DFT results

Compound & Symmetry & Case & Functional & Remark & Result \\
\hline
Mg4Zn3(0001) surface & P6_3/m & t_film = 11.5 Å & optB88-vdW & - & electronic DOS in a window of about ±0.2 eV centered on the Fermi energy 0.413 states/eV per atom \\
KTlCl2 & R-3m & - & DD-PBE0 & - & theoretical maximum gap around the Fermi energy 6.084 eV; theoretical energy gap between occupied and unoccupied states 6.084 eV \\
silver indium ditelluride (AgInTe2) & Pna2_1 & (010) surface, t_film = 4.5 Å & r2SCAN+D3(BJ)-ATM & - & ionization potential (IP) 5.65 eV \\
UAuSn(11-20) surface & P6_3/mmc & t_film = 5.0 Å & GGA-PBEsol & - & electronic DOS in a window of about ±0.2 eV centered on the Fermi energy 1.492 states/eV per atom; spin polarization around the Fermi energy 64.16 %; highest spin magnetic moment among all atomic sites 2.431 μB \\
Ti3Ta2NbRu6 & P-3m1 & - & r²SCAN & - & lattice constant a 4.400 Å; lattice constant c 10.80 Å \\
Pt3PdS8 & R-3m & freestanding sheet, 2-layer slab & PET-MAD-S 1.6+D3(BJ) (machine-learned potential) & - & cleaving energy 0.49 J/m² \\
Mn3Pt12Sn & P4/mmm & - & GGA-PBEsol & - & electronic DOS in a window of about ±0.4 eV centered on the Fermi energy 0.752 states/eV per atom; spin polarization around the Fermi energy 31.51 %; highest spin magnetic moment among all atomic sites 3.798 μB \\
In2CrAlO6 & R3 & - & AM05 & - & highest spin magnetic moment among all atomic sites 2.767 μB \\
WTi2VC4(11-20) surface & R3m & t_film = 6.0 Å & GGA-PBEsol & - & theoretical band-gap energy 0.00 eV \\
CoI3 & R-3 & freestanding sheet, 3-layer slab & HSE & - & theoretical band-gap energy 1.73 eV \\
TiNiGe(010) surface & Pnma & t_film = 5.6 Å & r²SCAN & - & E_vac − EF 4.59 eV \\
PBr5 & Pbcm & (010) surface, 8.8 Å film & r²SCAN & doubtful: it includes the strain energy of another functional's geometry & surface energy σ 0.05 J/m² \\
YZrAs & - & (100)-oriented slab, approximately 8 Å thick, indexed in the ordered unit cell, with Tb on the outermost Y sites & GGA-PBEsol & - & electronic DOS in a window of about ±0.2 eV centered on the Fermi energy 2.074 states/eV per atom; spin polarization around the Fermi energy -50.52 %; highest spin magnetic moment among all atomic sites 5.840 μB \\
Ti3WRu2 & - & (110)-oriented slab, ~9 Å thick, outermost Ru replaced by Pt & rev-vdW-DF2 & - & E_vac − EF 4.73 eV \\
TiNb2Cu & P4mm & - & optB88-vdW & - & electronic DOS in a window of about ±0.2 eV centered on the Fermi energy 0.968 states/eV per atom; mean Fermi velocity ⟨vF⟩ 3.284 10⁵ m/s \\
NbV5(10-10) surface & P-3m1 & t_film = 7.4 Å & SOGGA & - & electronic DOS in a window of about ±0.2 eV centered on the Fermi energy 1.623 states/eV per atom \\
C15 NbCo2 & Fd-3m & Cr substituting for Co, 1 in 16 & vdW-DF3-opt2 & - & electronic DOS in a window of about ±0.4 eV centered on the Fermi energy 1.468 states/eV per atom \\
AuSn3Sb & P2_1/c & - & r²SCAN & - & atomic volume 28.0 Å³/atom \\
BaHBrCl & Pm & - & GGA-PBEsol & - & E_form -1.88 eV atom⁻¹ \\
TiCoAs & Pnma & Nb_Ti, substitution level 1/8 & GGA-PBEsol & - & lattice constant a 6.158 Å; cell length b 3.666 Å; lattice constant c 6.983 Å; average nearest-neighbor distance at the 11-coordinate dopant site 2.738 Å; volumetric strain based on volume per atom 0.559 % \\
β-tungsten diphosphide & - & Ge_W, substitution level 1/12 & r²SCAN & - & lattice constant a 3.222 Å; cell length b 11.23 Å; lattice constant c 4.992 Å; average nearest-neighbor distance at the 7-coordinate dopant site 2.628 Å; volumetric strain based on volume per atom 1.732 % \\
K3RbLi4Te4 & I4mm & - & optB88-vdW & doubtful & hole effective mass (harmonic mean over directions) 0.552 m_e \\
CaNi2O5(100) surface & Pmmn & t_film = 7.2 Å & GGA-PBEsol & - & highest spin magnetic moment among all atomic sites 0.642 μB \\
L10 PtMn & - & Mg_Mn, substitution level 1/16 & r²SCAN & - & lattice constant a 2.857 Å; lattice constant c 3.635 Å; average nearest-neighbor distance at the 12-coordinate dopant site 2.777 Å; volumetric strain based on volume per atom 0.368 % \\